Task: estimate the rVV10 result for a neutral Mo-on-Se antisite (site 3 of 6) in TaWMoSe6 (Cm) (27-atom cell).
Answer: average DOS within approximately ±0.4 eV of the Fermi level 0.340 states/eV per atom

Q: What does r²SCAN+rVV10+SOC give for a neutral V vacancy in V2Mo7 (P-3m1) (36-atom cell)?
A: The average DOS within approximately ±0.4 eV of the Fermi level is 0.636 states/eV per atom.

Q: What does r2SCAN give for Sb_Y in AlB2-type yttrium diboride (P6/mmm) (1 in 18)?
A: The average DOS within approximately ±0.4 eV of the Fermi level is 0.265 states/eV per atom.

Q: What does mBEEF give for Hg substituting for Ga in Fe2NiGa (I4/mmm) (1 in 9)?
A: The average DOS within approximately ±0.4 eV of the Fermi level is 0.737 states/eV per atom, the spin polarisation in the vicinity of the Fermi level is -55.14 %, the net spin magnetization integrated over the cell is 49.19 Bohr magnetons and the maximum site-projected spin moment is 2.682 Bohr magnetons.

Q: What does HSE06 give for neutral Bᵢ in Yb₄Os₇Ge₆ (Im-3m) (34-atom cell)?
A: The average DOS within approximately ±0.4 eV of the Fermi level is 0.560 states/eV per atom.

Q: What does r²SCAN+rVV10 give for Ti₂Nb₂GaC₃ (P6₃/mmc)?
A: The average DOS within approximately ±0.4 eV of the Fermi level is 0.426 states/eV per atom.

Q: What does BEEF-vdW give for ZrVAg₂Ga₄ (P4mm)?
A: The average DOS within approximately ±0.4 eV of the Fermi level is 0.657 states/eV per atom, the spin polarisation in the vicinity of the Fermi level is 9.16 % and the maximum site-projected spin moment is 1.348 Bohr magnetons.

Q: What does PBEsol give for Hf_Ti in TiTa₄Mo₅ (P4/mmm) (1 in 4)?
A: The average DOS within approximately ±0.4 eV of the Fermi level is 0.918 states/eV per atom.